Simulation summary

We ran r2SCAN with the RPA's correction on a neutral vacancy on the Al sublattice in AlVOs2 (space group Fm-3m, cubic) and found that its energy of a vacancy of Al with the RPA's correction is 4.14 eV.
When a neutral vacancy on the Al sublattice in Al7Ru5Y (space group Imm2, orthorhombic) is calculated with the RPA on a vacancy (on r2SCAN's orbitals, as a correction to PBEsol), the energy of a vacancy of Al with the RPA's correction is 2.43 eV.